| compound | space group | case | theory | result |
|---|---|---|---|---|
| Sr$_8$CuNiFe$_2$Ge$_4$O$_{24}$ | P4mm, tetragonal | - | r²SCAN | formation energy per atom -2.21 eV atom⁻¹ |
| TiBeSi | Pnma, orthorhombic | (101) facet | r²SCAN | surface energy γ 2.13 J m⁻² |
| TiWFe$_4$Al$_2$ | P4/mmm, tetragonal | - | r²SCAN | ρ 8.76 g/cm3; energy relative to competing phases 0 meV per atom; cohesive energy 5.05 eV atom⁻¹ |
| Mg$_2$HgCdSe$_4$ | I-42m, tetragonal | - | r2SCAN+rVV10 | magnetization M 0.00 μB/atom |
| TlZr$_4$Te$_5$ | P-6m2, hexagonal | - | r²SCAN | mean atomic volume 26.5 A^3/atom |
| Pd$_7$Al$_{13}$ | P3m1, trigonal | interstitial He | r²SCAN | net spin moment change of the simulation cell after inserting one helium atom 0.00 Bohr magnetons |
| NaCa$_3$GaSb$_2$Te$_2$ | P2$_1$/c, monoclinic | - | r²SCAN | ρ 4.31 g/cm3; energy relative to competing phases 37 meV per atom; cohesive energy 3.40 eV atom⁻¹ |
| NiPtSi$_2$ | Pmn2$_1$, orthorhombic | - | r²SCAN | modulus of rigidity 82 GPa; E 215 GPa |
| Zr$_6$AgAu$_2$ | Fmmm, orthorhombic | (010) facet | PBEsol | surface energy γ 1.85 J m⁻² |
| Ga$_2$Ti$_4$N$_3$ | R-3m, rhombohedral | - | r²SCAN | formation energy per atom -1.43 eV atom⁻¹ |
| VFeRuAl | P4/nmm | - | r²SCAN | formation energy per atom -0.47 eV atom⁻¹ |
| Ca$_4$Ag$_4$Bi$_4$Ge$_4$(OH)$_3$Se$_{14}$Cl | P-1, triclinic | - | r2SCAN+rVV10 | formation energy per atom -0.92 eV atom⁻¹ |
| FeAl6 | Cmcm | - | r²SCAN | transport spin polarisation P$_t$ (negative for minority spin) 0.00 %; minimum plasma energy ħω_p over all directions 1.81 eV; highest Drude plasma frequency along any direction 4.02 eV; electron mean free path–resistivity product λρ_0 22.8 10⁻¹⁶ Ω m²; minimum ρλ over the transport axes 16.4 10⁻¹⁶ Ω m²; ρλ figure of merit along the least favorable axis 59.1 10⁻¹⁶ Ω m² |
| Ba$_5$Hg$_3$O | P4/nmm, tetragonal | - | r2SCAN+rVV10 | magnetization M 0.00 μB/atom |
| K2PtTe3 | C2/m | - | r2SCAN+rVV10 | ρ 5.65 g/cm3; energy relative to competing phases 150 meV per atom; cohesive energy 3.26 eV atom⁻¹ |
| Na3AlO3 | P-1 | - | r²SCAN | ρ 2.58 g/cm3; cohesive energy 4.41 eV atom⁻¹ |
| AuIn$_{15}$O$_{24}$ | C2, monoclinic | - | HSE06 | computed minimum direct energy gap 2.24 eV; computed fundamental gap including spin–orbit effects 2.15 eV; ρ 7.30 g/cm3; energy relative to competing phases 20 meV per atom |
| Tc$_2$NiRu | Cmcm, orthorhombic | (010) facet, spin-paired calculation | r²SCAN | surface energy γ 2.75 J m⁻² |
| Na$_2$Ba$_4$O$_5$ | P-1, triclinic | - | HSE06 | computed minimum direct energy gap 4.15 eV |
| Ta$_3$GaSi$_5$ | C2, monoclinic | (201) facet | r²SCAN | electron work function 4.37 eV |
| eta-diiron carbide | - | (210) facet | r²SCAN | electron work function 4.78 eV |
| Re$_3$I$_5$Cl$_4$ | P2$_1$/m, monoclinic | - | r²SCAN | ρ 5.11 g/cm3; energy relative to competing phases 4 meV per atom; cohesive energy 3.29 eV atom⁻¹ |
| (CS$_2$)(S$_{12}$) | R-3m, rhombohedral | - | r2SCAN+rVV10 | bulk modulus B 12 GPa |
| FeSi$_6$P$_4$ | P1, triclinic | - | HSE06 | computed minimum direct energy gap 1.40 eV |